First-principles data

Task: estimate the HSE06-D3(BJ)//r2SCAN+rVV10 result for the etch step (*O)3SiF + Cl2(g) → (*O)2SiClF + *OCl (Cl2 breaking the Si-O back bond) on a-SiO2 with 4.1 surface OH sites per nm² (fourfold-coordinated Si, initially 1.58 Å from F and 1.60/1.61/1.63 Å from its O neighbors, 1.63 Å bond dissociates, 1.45 nm² simulation cell) (remark: one patch of a glass that a learned potential made; one site of one small amorphous model; the reference surface relaxed to a lower form; the surface is metastable, as it has a lower form).
Answer: theoretical band gap of the thin slab before the reaction step, including surface states 7.35 eV, pre-reaction highest occupied energy level of the slab with respect to vacuum -9.27 eV, lowest unoccupied level of the slab relative to the vacuum level before reaction -1.92 eV and theoretical electronic gap of the thin slab model with surface-bound products, counting surface states 5.46 eV

Task: estimate the HSE06-D3(BJ)//r2SCAN+rVV10 result for the etch step (*Si)SnF3 + *Si-F → *Si + *Si + SnF4(g) (SnF4 leaving, with a neighbour's F; once the site has reacted with 2 F2; Sn in place of the reacting Si atom) on F-Si(100) surface (2×1, 1 F on each dimer atom) (A_cell = 1.18 nm²) (remark: its k-points omit Γ, so the gap may be too wide; may include the relief of strain in an etched pit).
Answer: theoretical thin-slab band gap including surface states after the reaction step and removal of any gaseous product 1.33 eV, highest occupied energy level of the slab relative to vacuum after the reaction step and removal of any gaseous product -7.04 eV and position of the slab's lowest empty electronic level after the step and loss of any gaseous product (vacuum level set to zero) -5.71 eV